{"compound": "HfPdPt", "space_group": "I4mm", "method": "r2SCAN", "EFG tensor eigenvalue Vzz for Hf [×10²¹ V/m²]": 4.28, "Hf NQCC (absolute value) [MHz]": 349, "highest nuclear quadrupole resonance frequency of hafnium [MHz]": 74.7}
{"compound": "trigonal TlHgScCl6", "space_group": "P-31c, no. 163", "method": "r2SCAN+rVV10", "EFG tensor eigenvalue Vzz for Hg [×10²¹ V/m²]": 1.91, "asymmetry parameter of the electric field gradient at Hg": 0.00, "Hg NQCC (absolute value) [MHz]": 17.9, "highest nuclear quadrupole resonance frequency of mercury [MHz]": 8.95}